| compound | system | method | remark | charge state at the electrode Fermi level [e] | number of electrons the electrode gains from the defect, from Bader analysis |
|---|---|---|---|---|---|
| V_O defect in the TiN(001)–a-HfO2–TiN(001) sandwich | interface 1, a-HfO2 side, 6.2 Å from the electrode's surface plane, site bonded to 3 Hf, 8.6×10¹³ /cm² | LAK | one site in one model | 2 | 0.90 |